Computed values

the gas-phase dissociation Zr(OtBu)2⁻ → Zr(OtBu)⁻ + OtBu was studied in ωB97M-V//ωB97X-D3(BJ) (remark: not checked against measurements), where its fragmentation energy at 0 K equals 5.34 eV.
Within RPBE//rev-vdW-DF2, the reaction CH3CHCH2* → CH3CCH2* + H* on Co(0001) is found to have a transition-state energy relative to the adsorbed reactant of 0.68 eV and a saddle-point energy with respect to the gaseous reactant of 0.60 eV.
a pseudomorphically strained Nb thin film on an adsorbate-free TiN(100) substrate was studied in PBEsol (remark: the same calculation in r2SCAN+rVV10 missed its lab check on wetting; the program warned about an electronic state), where its average energy per atom to desorb the whole first monolayer as free atoms equals 6.98 eV.
Within r²SCAN+rVV10, the reaction Ge-H* + WF6 → Ge-WF5* + HF (ligand exchange on a hydrogen-ended surface) on 2×1-reconstructed Ge(100) with each dimer atom terminated by one H (1.28 nm² surface cell) is found to have a d(H–F) at the TS (bond formed) of 1.20 Å, a d(W–Ge) at the TS (bond formed) of 2.99 Å, a TS bond length of the Ge–H bond that is cleaved of 1.79 Å, a TS bond length of the W–F bond that is cleaved of 2.11 Å and a minimum possible magnitude of the imaginary frequency at the saddle point of 805 cm^-1.
Al on Hf's site next to interstitial H in monoclinic HfO2 in P21/c (charge -2, C1 symmetry, local vibrational mode: the 3rd highest of 3) was studied in HSE06 at r²SCAN's lattice, where its harmonic vibrational frequency equals 1012 cm^-1.
Within r²SCAN-D4//ωB97X-D3(BJ), dissociative electron capture by gaseous SiHF to give SiF + H⁻ (remark: not checked against measurements) is found to have a thermodynamic threshold energy at 0 K of 2.34 eV.
SiBr₃I* → SiBr₃* + I* on the Si-terminated NbSi₂(101̄2) surface was studied in harmonic transition-state theory on RPBE//rev-vdW-DF2, where its log10(k_rev/s⁻¹) at 300 °C, per site at unit coverages equals 0.7 and its log10 of the reactive sticking coefficient at 300 °C equals -9.1.
An In atom (bonded to 5 O at 2.04 to 2.28 Å) in amorphous oxide with a metal composition of In:Ga:Zn = 5:1:6 (melt-quench model no. 3, without defects) was studied in r²SCAN with semicore states (remark: such values missed their lab check, which had only other elements; a learned potential made the glass), where its C_Q (e²qQ/h) of ¹¹⁵In equals -266 MHz.
Within r²SCAN + a Boltzmann size-effect model, α-Al₃Y ((101̄0) single crystal, in-plane transport perpendicular to [0001], fully diffuse surface scattering (p = 0)) (remark: not checked against measurements; its bulk resistivity comes from a calculation that missed its lab check) is found to have a square-wire resistivity at 295 K and 5 nm linewidth of 75.2 uOhm cm, a square-wire resistivity at 295 K and 10 nm linewidth of 48.6 uOhm cm and a square-wire resistivity at 295 K and 20 nm linewidth of 35.1 uOhm cm.
Within r²SCAN on r²SCAN+rVV10 geometries, a surface O atom (bonded to H and 2 Al, and to Ga of the adsorbate; donating 2 H bonds to O; 0.2 Å above the adsorbate-free surface's top heavy atom) beside intact adsorbed GaCl3 on hydroxylated alpha-phase Al₂O₃ (0001) with 15.3 × 10¹⁴ bridging OH groups per cm² (adsorbed at an areal density of 0.73/nm²) is found to have a ground-state QTAIM charge of O of -1.43 e and a net Bader charge of the core-ionized oxygen atom, core-hole charge included of -1.08 e.
Within HSE06 ΔSCF on r²SCAN+rVV10 geometries, an N atom (in C6H18N3Zr; bonded to 2 C and Zr, and to Zr of the surface; N-C 1.46 to 1.47 Å, N-Zr 2.24 Å, N-surface Zr 2.32 Å) of reacted Zr(NMe2)4 (split into C6H18N3Zr (on O and Zr) and C2H6N (on Zr)) on pristine monoclinic ZrO₂(1̄11) (adsorbed at an areal density of 0.75/nm²) (remark: not checked against measurements; other products may be lower) is found to have a N 1s BE shift vs. N bonded to 2 C and Zr in TDMAZ vapor of 0.42 eV.
Al on Ga's site with added F near the interface of amorphous SiO2 on amorphous InGaZnO4 (model 2) (6.4 Å into the amorphous InGaZnO4 from interface 1) was studied in HISS (remark: one site in one model; a metastable level in HSE06; the passivant doesn't stay bonded at the defect; includes a wider rearrangement of the stack; its depth differs with its charge; the same calculation in HSE06 missed its lab check), where its ε(+1/0) − E_VBM, a-InGaZnO₄ equals 2.48 eV.
In-doped wurtzite AlN (8.33% of cations replaced), dopants in full columns along [0001] (Al₄₄In₄N₄₈ supercell, cell shape and volume relaxed to zero stress) was studied in HSE06 (remark: this method missed its lab check), where its calculated VBM–CBM gap (counting any defect levels) equals 4.90 eV.
Within ωB97X-D3(BJ), gaseous HfEtCl2⁻ (singlet, anion of: dichloro(ethyl)hafnium) is found to have a Hirshfeld charge on Hf of 0.05 e, a total Hirshfeld charge of the C₂H₅ ligand of -0.36 e and a Hirshfeld partial charge on each chlorine atom of -0.34 e.
Within LAK on r²SCAN geometries, β-Ga₂O₃ (space group C2/m) doped with 9.5×10²⁰ cm⁻³ Nb substituting for 2.5% of the Ga (neutral dopant in a periodic supercell, site coordinated by 6 O, undoped r2SCAN lattice parameters, Cs site symmetry, without SOC) (remark: not checked against measurements; dopant states pin the Fermi level, so the carrier count is an estimate) is found to have a Fermi level relative to the conduction band minimum in the rigid-band model of the undoped host with the same number of electrons of 0.681 eV and a N(EF) of the undoped host with rigid bands filled to the same electron concentration of 1.2e+21 per eV per cm³.
Within transition-state theory on r²SCAN+rVV10 (no better than guessing on published processes), the initial uptake of bis(ethylcyclopentadienyl)ruthenium after the inhibitor butanal (100 Pa; a layer with a one-molecule gap in each cell wherever it stays) on bare Co(0001) versus methylated amorphous SiO2 (a model of SiOCH), with 2.8 Si-CH3 and 1.4 OH per nm² (precursor at 10 Pa) (remark: this method missed its lab check on sticking probabilities; first steps on ideal surfaces, not a film's selectivity; one patch of a glass that a learned potential made; the slab may have a lower form; this approach missed its lab check on selectivity; uptake on Co(0001) is rough; uptake on SiOCH may be too high) is found to have a log10 uptake rate on Co(0001) minus log10 uptake rate on SiOCH at 250 °C of 4.8 and a log10 uptake rate on Co(0001) minus log10 uptake rate on SiOCH at 350 °C of 3.2.